Within PBEsol, TaW<sub>2</sub>VP<sub>4</sub> (tantalum tungsten vanadium phosphide) in P-6m2, No. 187 (remark: without LO-TO splitting) is found to have a top zone-centre optical mode of 441 cm-1.
NaAg<sub>2</sub>InCl<sub>6</sub> (sodium silver indium chloride) in R3, No. 146 (biaxially strained by -4.5% in the (0001) plane) was studied in PBEsol (remark: without LO-TO splitting), where its top zone-centre optical mode equals 269 cm-1.